the aqueous reaction Si(OH)2(OSiH3)(CH(CH3)2) + HF → SiF(OH)2(CH(CH3)2) + SiH3(OH) (un-ionized molecules at 1 M in pure water, without explicit solvation) was studied in r²SCAN-D4/SMD//B3LYP-D4 (remark: checked against only a few measurements; the continuum hydrates HF too weakly), where its ΔG of reaction (25 °C) equals -34.6 kJ mol⁻¹.

Within r²SCAN-D4/SMD//B3LYP-D4, the reaction HF + GeH4 → GeH3F + H2 in aqueous solution (un-ionized molecules at 1 M in pure water, without explicit solvation) (remark: checked against only a few measurements; the continuum hydrates HF too weakly) is found to have a ΔG of reaction (25 °C) of -33.8 kJ mol⁻¹.

Within DLPNO-CCSD(T)/CBS//B3LYP-D4 plus ωB97M-V/SMD solvation, the reaction H2O2 + Si(OH)2(SiH3)2 → H2O + Si(OH)2(SiH3)(OSiH3) in aqueous solution (un-ionized molecules at 1 M in pure water, without explicit solvation) (remark: checked against only a few measurements) is found to have a ΔG of reaction (25 °C) of -556.0 kJ mol⁻¹.

the aqueous reaction HF + Si(OSiH3)4 → SiF(OSiH3)3 + SiH3(OH) (undissociated molecules at 1 mol/L in pure water, no explicit solvent) was studied in ωB97M-V/C-PCM//B3LYP-D4 (remark: checked against only a few measurements), where its ΔG of reaction (25 °C) equals -21.8 kJ mol⁻¹.

the reaction HF + SiF2(SiH3)2 → SiF3(SiH3) + SiH4 in aqueous solution (un-ionized molecules at 1 M in pure water, without explicit solvation) was studied in DLPNO-CCSD(T)/CBS//B3LYP-D4 plus ωB97M-V/SMD solvation (remark: checked against only a few measurements; the continuum hydrates HF too weakly), where its ΔG of reaction (25 °C) equals -155.2 kJ mol⁻¹.

Within ωB97M-V/SMD//B3LYP-D4, the aqueous reaction H3PO4 + H4O4Si2 (SMILES O[Si]1(O)O[SiH2]O1) → Si(OH)2(OSiH2OH)(OP(O)(OH)2) (un-ionized molecules at 1 M in pure water, without explicit solvation) (remark: checked against only a few measurements) is found to have a ΔG of reaction (25 °C) of -82.8 kJ mol⁻¹ and an electronic energy of reaction of -134.5 kJ mol⁻¹.

Within LC-ωPBE-D3(BJ)/SMD//B3LYP-D4, the reaction HCl + Ge(OH)4 → H2O + GeCl(OH)3 in aqueous solution (un-ionized molecules at 1 M in pure water, without explicit solvation) (remark: checked against only a few measurements) is found to have a ΔG of reaction (25 °C) of -24.9 kJ mol⁻¹.

the reaction H2O + SiH(SiH3)2(SiH2OH) → SiH2(OH)2 + SiH2(SiH3)2 in aqueous solution (un-ionized molecules at 1 M in pure water, without explicit solvation) was studied in ωB97M-V/SMD//B3LYP-D4 (remark: checked against only a few measurements), where its ΔG of reaction (25 °C) equals -109.7 kJ mol⁻¹ and its electronic energy of reaction equals -91.9 kJ mol⁻¹.

the aqueous reaction HF + H14Si9 (SMILES [SiH2]1[SiH]2[SiH2][SiH]3[SiH2][SiH]1[SiH2][SiH]3[SiH2]2) → H15FSi9 (SMILES F[SiH]1[SiH2][SiH]2[SiH2][SiH2][SiH2][SiH]([SiH2]1)[SiH2]2) (un-ionized molecules at 1 M in pure water, without explicit solvation) was studied in r²SCAN-D4/SMD//B3LYP-D4 (remark: checked against only a few measurements; the continuum hydrates HF too weakly), where its ΔG of reaction (25 °C) equals -69.7 kJ mol⁻¹.

the conversion of HF + Ti(OH)3(OSi(OH)3) to SiF(OH)3 + Ti(OH)4 in water (un-ionized molecules at 1 M in pure water, without explicit solvation) was studied in ωB97M-V/SMD//B3LYP-D4 (remark: checked against only a few measurements; the continuum hydrates HF too weakly), where its ΔG of reaction (25 °C) equals -31.1 kJ mol⁻¹ and its electronic energy of reaction equals -9.4 kJ mol⁻¹.

Within ωB97M-V/C-PCM//B3LYP-D4, the reaction NH3 + Si(OH)(NHSiH3)3 → SiH3(NH2) + Si(OH)(NH2)(NHSiH3)2 in aqueous solution (un-ionized molecules at 1 M in pure water, without explicit solvation) (remark: checked against only a few measurements) is found to have a ΔG of reaction (25 °C) of 10.9 kJ mol⁻¹.

Within LC-ωPBE-D3(BJ)/SMD//B3LYP-D4, the aqueous reaction CH3C(O)OOH + H8Si4 (SMILES [SiH2]1[SiH2][SiH2][SiH2]1) → CH3COOH + H8OSi4 (SMILES O1[SiH2][SiH2][SiH2][SiH2]1) (undissociated molecules at 1 mol/L in pure water, no explicit solvent) (remark: checked against only a few measurements) is found to have a ΔG of reaction (25 °C) of -516.8 kJ mol⁻¹.

the reaction H2O + Si(OH)3(CH2SiH3) → SiH3(CH3) + Si(OH)4 in aqueous solution (un-ionized molecules at 1 M in pure water, without explicit solvation) was studied in DLPNO-CCSD(T)/CBS//B3LYP-D4 plus ωB97M-V/SMD solvation (remark: checked against only a few measurements), where its ΔG of reaction (25 °C) equals -96.1 kJ mol⁻¹.

the aqueous reaction CH3C(O)OOH + Ge(OH)3(SiH3) → CH3COOH + Ge(OH)3(OSiH3) (undissociated molecules at 1 mol/L in pure water, no explicit solvent) was studied in r²SCAN-D4/SMD//B3LYP-D4 (remark: checked against only a few measurements), where its ΔG of reaction (25 °C) equals -430.7 kJ mol⁻¹.

Within PBE0-D3(BJ)/SMD//B3LYP-D4, the aqueous reaction H2O2 + Ge(OH)3(NH2) → NH3 + Ge(OH)3(OOH) (undissociated molecules at 1 mol/L in pure water, no explicit solvent) (remark: checked against only a few measurements) is found to have a ΔG of reaction (25 °C) of 1.2 kJ mol⁻¹.

Within PBE0-D3(BJ)/SMD//B3LYP-D4, the reaction of Sn(OH)3(OSn(OH)3) with H2SO4 in water to give Sn(OH)3(OS(O)2(OH)) and Sn(OH)4 (un-ionized molecules at 1 M in pure water, without explicit solvation) (remark: checked against only a few measurements) is found to have a ΔG of reaction (25 °C) of -23.7 kJ mol⁻¹.

the aqueous reaction HF + H8O6Si4 (SMILES O[Si]1(O)O[SiH2]O[SiH2]O[SiH2]O1) → SiF(OH)2(OSiH2OSiH2OSiH2OH) (un-ionized molecules at 1 M in pure water, without explicit solvation) was studied in DLPNO-CCSD(T)/CBS//B3LYP-D4 plus ωB97M-V/SMD solvation (remark: checked against only a few measurements; the continuum hydrates HF too weakly), where its ΔG of reaction (25 °C) equals -1.9 kJ mol⁻¹.

the reaction of Si(OH)3(N(SiH3)2) with H3PO4 in water to give Si(OH)3(OP(O)(OH)2) and SiH3(NHSiH3) (un-ionized molecules at 1 M in pure water, without explicit solvation) was studied in LC-ωPBE-D3(BJ)/SMD//B3LYP-D4 (remark: checked against only a few measurements), where its ΔG of reaction (25 °C) equals -28.7 kJ mol⁻¹.

Within DLPNO-CCSD(T)/CBS//B3LYP-D4 plus ωB97M-V/SMD solvation, the reaction SiF(OSiH3)3 + NH3 → SiF(NH2)(OSiH3)2 + SiH3(OH) in aqueous solution (un-ionized molecules at 1 M in pure water, without explicit solvation) (remark: checked against only a few measurements) is found to have a ΔG of reaction (25 °C) of 46.7 kJ mol⁻¹.

the aqueous reaction HCl + Sn(OH)3(NHSn(OH)3) → Sn(OH)3(NH2) + SnCl(OH)3 (undissociated molecules at 1 mol/L in pure water, no explicit solvent) was studied in ωB97M-V/C-PCM//B3LYP-D4 (remark: checked against only a few measurements), where its ΔG of reaction (25 °C) equals -68.9 kJ mol⁻¹.

the reaction SiF(CH3)2(OSiH3) + HF → SiF2(CH3)2 + SiH3(OH) in aqueous solution (un-ionized molecules at 1 M in pure water, without explicit solvation) was studied in DLPNO-CCSD(T)/CBS//B3LYP-D4 plus ωB97M-V/SMD solvation (remark: checked against only a few measurements; the continuum hydrates HF too weakly), where its ΔG of reaction (25 °C) equals -29.8 kJ mol⁻¹.

Within LC-ωPBE-D3(BJ)/SMD//B3LYP-D4, the reaction HF + SiH2(OH)(SiH3) → SiH2F(OH) + SiH4 in aqueous solution (un-ionized molecules at 1 M in pure water, without explicit solvation) (remark: checked against only a few measurements; the continuum hydrates HF too weakly) is found to have a ΔG of reaction (25 °C) of -138.0 kJ mol⁻¹.

Within ωB97M-V/C-PCM//B3LYP-D4, the aqueous reaction HF + Si(NH2)3(NHSiH3) → NH3 + SiF(NH2)2(NHSiH3) (undissociated molecules at 1 mol/L in pure water, no explicit solvent) (remark: checked against only a few measurements) is found to have a ΔG of reaction (25 °C) of -95.0 kJ mol⁻¹.

Within ωB97M-V/SMD//B3LYP-D4, the aqueous reaction HCl + Ti(OH)3(OSi(OH)3) → Si(OH)4 + TiCl(OH)3 (undissociated molecules at 1 mol/L in pure water, no explicit solvent) (remark: checked against only a few measurements) is found to have a ΔG of reaction (25 °C) of -31.2 kJ mol⁻¹ and an electronic energy of reaction of -23.2 kJ mol⁻¹.

Within LC-ωPBE-D3(BJ)/SMD//B3LYP-D4, the aqueous reaction H2O2 + Si(GeH3)4 → H2O + Si(GeH3)3(OGeH3) (undissociated molecules at 1 mol/L in pure water, no explicit solvent) (remark: checked against only a few measurements) is found to have a ΔG of reaction (25 °C) of -392.1 kJ mol⁻¹.

the reaction H2O + Si(GeH3)2(OSiH3)2 → Si(OH)(GeH3)(OSiH3)2 + GeH4 in aqueous solution (un-ionized molecules at 1 M in pure water, without explicit solvation) was studied in r²SCAN-D4/SMD//B3LYP-D4 (remark: checked against only a few measurements), where its ΔG of reaction (25 °C) equals -108.9 kJ mol⁻¹.

Within r²SCAN-D4/SMD//B3LYP-D4, the aqueous reaction CH3COOH + In(OH)2(AsH2)(H2O) → In(OH)2(OC(O)(CH3))(H2O) + AsH3 (un-ionized molecules at 1 M in pure water, without explicit solvation) (remark: checked against only a few measurements) is found to have a ΔG of reaction (25 °C) of 15.8 kJ mol⁻¹.

the reaction in water with reactants Si(CH3)(NH2)2(NHSiH3) and H3PO4 and products Si(CH3)(NH2)2(OP(O)(OH)2) and SiH3(NH2) (un-ionized molecules at 1 M in pure water, without explicit solvation) was studied in DLPNO-CCSD(T)/CBS//B3LYP-D4 plus ωB97M-V/SMD solvation (remark: checked against only a few measurements), where its ΔG of reaction (25 °C) equals -74.8 kJ mol⁻¹.

Within PBE0-D3(BJ)/SMD//B3LYP-D4, the aqueous-phase reaction of In(OH)2(OGa(OH)2(H2O))(H2O) with HCl to give Ga(OH)3(H2O) and InCl(OH)2(H2O) (un-ionized molecules at 1 M in pure water, without explicit solvation) (remark: checked against only a few measurements) is found to have a ΔG of reaction (25 °C) of -56.2 kJ mol⁻¹.

Within PBE0-D3(BJ)/SMD//B3LYP-D4, the conversion of H2O2 + Sn(OH)3(OIn(OH)2(H2O)) to In(OH)2(OOH)(H2O) + Sn(OH)4 in water (un-ionized molecules at 1 M in pure water, without explicit solvation) (remark: checked against only a few measurements) is found to have a ΔG of reaction (25 °C) of 13.7 kJ mol⁻¹.

Within PBE0-D3(BJ)/SMD//B3LYP-D4, the aqueous reaction H3PO4 + Si(OSiH3)3(OP(O)(OH)2) → Si(OSiH3)2(OP(O)(OH)2)2 + SiH3(OH) (undissociated molecules at 1 mol/L in pure water, no explicit solvent) (remark: checked against only a few measurements) is found to have a ΔG of reaction (25 °C) of -6.3 kJ mol⁻¹.

Within r²SCAN-D4/SMD//B3LYP-D4, the reaction HCl + GeH2(GeH3)2 → GeHCl(GeH3)2 + H2 in aqueous solution (un-ionized molecules at 1 M in pure water, without explicit solvation) (remark: checked against only a few measurements) is found to have a ΔG of reaction (25 °C) of -53.6 kJ mol⁻¹.